Calculated properties

- a 4-layer stack of InSe in AbbA BccB AbbA BccB stacking, sites lettered from the bottom, anions in capitals, doped by two symmetric gates, carriers at 300 K, atoms held fixed: rev-vdW-DF2 (remark: not checked against measurements) n_3/n_tot (layers numbered from the bottom) at electron doping n_tot = 1×10¹³ cm⁻² 0.26, n_4/n_tot (layers numbered from the bottom) at electron doping n_tot = 1×10¹³ cm⁻² 0.23, n_1/n_tot (layers numbered from the bottom) at electron doping n_tot = 3×10¹³ cm⁻² 0.25, n_2/n_tot (layers numbered from the bottom) at electron doping n_tot = 3×10¹³ cm⁻² 0.25, n_3/n_tot (layers numbered from the bottom) at electron doping n_tot = 3×10¹³ cm⁻² 0.24, n_4/n_tot (layers numbered from the bottom) at electron doping n_tot = 3×10¹³ cm⁻² 0.26
- gas-phase reaction Zr(NMe2)3(SMe) → Zr(NMe2)3 + SMe: PBE0-D3(BJ) Zr-S bond length to the leaving ligand in the reactant 2.493 Å, overall Wiberg-Mayer bond order between the leaving ligand and the rest of the complex 0.86, relaxed bond force constant k_relaxed for the bond that dissociates 157 N/m, Q_Bader(L), L = leaving ligand, reactant geometry -0.64 e, electronic dissociation energy to unrelaxed fragments 391 kJ/mol
- W (Im-3m), Sc on W's site at the top of the slip by 1/2[1-11] on (110): PBEsol on r²SCAN geometries (remark: not checked against measurements) E_seg at the site nearest the fault plane, negative for binding -0.193 eV
- 2H-WSe2 (P63/mmc) with Nb on 12.5% of the W sites (2.0×10²¹ cm⁻³), bulk layered crystal, periodic array of neutral dopants, at the undoped r2SCAN+rVV10 lattice, no spin-orbit coupling: HSE06 on r²SCAN+rVV10 geometries (remark: not checked against measurements) energy of the conduction valley at 0.25 of the way from K to H relative to the band edge (undoped host) 0.259 eV, change on doping in the energy of the conduction valley at 0.25 of the way from K to H relative to the band edge 0.052 eV, depth of the valence valley at K below the valence band edge (undoped host) 0.192 eV, change on doping in the depth of the valence valley at K below the valence band edge 0.084 eV
- added La atom in a-SiCN:H (H content 39 at.%), q = +3, ensemble mean over amorphous models, lowest-energy site in each: r2SCAN (remark: this method missed its lab check; the glass is a bond-switching model) nearest-neighbor distance of La 2.38 Å
- Zr(NEtMe)4 adsorbed on Ru(0001), with a quarter layer of O in hcp hollows (2×2), adsorbed without dissociation, 0.57/nm²: rev-vdW-DF2 shortest interfacial Zr-O bond, adsorbate Zr to substrate O 2.13 Å
- Hf0.5Zr0.5O2 in the tetragonal P42/nmc structure with Gd replacing 12.5% of the cations, charge-balanced by vacancies on 3.12% of the O sites, polar-phase (111) in-plane lattice, ε∥ = 0%, this phase in its lowest-energy epitaxial orientation, single quasirandom Hf14Zr14Gd4O62 supercell: r²SCAN+rVV10 (remark: the tetragonal cell is distorted, and is tetragonal only on average; nearer to cubic than to tetragonal) crystallographic density 8.224 g/cm3, effective polar vibrational mode frequency 248 cm^-1
- Si3N4 (P6_3/m, hexagonal), β-Si3N4 type, (10-10) biaxial tension with equal in-plane strains, zero stress along the plane normal: RPBE (remark: not checked against measurements; the crystal gives way abruptly) first-peak true stress of the perfect crystal in biaxial tension 38.1 GPa, biaxial ε_eng at σ_peak 13 %
- the gas-phase dissociative electron attachment e⁻ + MoCp2F2 → MoCp2F⁻ + F: PBE0-D3(BJ)//ωB97X-D3(BJ) (remark: not checked against measurements) reaction threshold energy from thermochemistry at 0 K 3.08 eV
- Ir3Si4 (Pnma, orthorhombic): RPBE//rev-vdW-DF2 heat of formation -0.6 eV/atom
- AlH2(N(CH3)2)(a) → AlH(N(CH3)2)(a) + H(a) on Al3Sc (111) with Al/Sc termination: rev-vdW-DF2 (remark: this method puts whole depositions too far uphill) reaction energy relative to isolated adsorbed species, without coadsorbate interactions -0.14 eV
- Cu (Fm-3m, cubic), (111) cleavage with Mg replacing Cu atoms at the fracture plane, Mg coverage 4.52 atoms nm⁻² or 1 per 4 primitive 1×1 cells, no net cell charge, cleavage through a 2.06 Å interlayer gap: r2SCAN traction at a rigid opening displacement of 2.2 Å 3.76 GPa
- gaseous RhBr2⁺, triplet, cation of: rhodium dibromide: r²SCAN-D4//ωB97X-D3(BJ) (remark: a ground state's spin is unsure) Eel(quintet) − Eel(triplet) -0.16 eV
- AlN (wurtzite), Gd content 33.3% of cation sites, (0001) film, biaxial strain ε = -1%, one quasi-random cation arrangement in an Al32Gd16N48 cell: r²SCAN+rVV10 volume per cation site 25.18 Å^3, lattice constant ratio (c/a) 1.595, average internal structural parameter u 0.3848, mean in-plane stress (tensile positive) -2.6 GPa
- bare TiN(100) versus amorphous SiO2 with 4.1 OH per nm², initial uptake of bis(ethylbenzene)molybdenum after the inhibitor butanethiol (100 Pa; a layer with a one-molecule gap in each cell wherever it stays), precursor at 10 Pa: transition-state theory on r²SCAN+rVV10 (no better than guessing on published processes) (remark: this method missed its lab check on sticking probabilities; first steps on ideal surfaces, not a film's selectivity; one patch of a glass that a learned potential made; the limits are for a further step that takes 1 s or no time; the slab has a lower form; this approach missed its lab check on selectivity; uptake on SiO2 is rough; uptake on TiN(100) is rough) lower limit of the base-10 logarithm of the rate of uptake on TiN(100) relative to that on SiO2 at 150 °C -32.0, lower limit of the base-10 logarithm of the rate of uptake on TiN(100) relative to that on SiO2 at 250 °C -25.9, lower limit of the base-10 logarithm of the rate of uptake on TiN(100) relative to that on SiO2 at 350 °C -21.7, upper estimate of the log10 relative uptake rate, TiN (100) versus SiO2, at 150 °C -30.6, upper estimate of the log10 relative uptake rate, TiN (100) versus SiO2, at 250 °C -22.1, upper estimate of the log10 relative uptake rate, TiN (100) versus SiO2, at 350 °C -16.3
- gas-phase dissociation TeHEt⁻ (in loosely held pieces) → TeH⁻ + C2H5: ωB97M-V//ωB97X-D3(BJ) (remark: not checked against measurements) energy of dissociation at 0 K 0.14 eV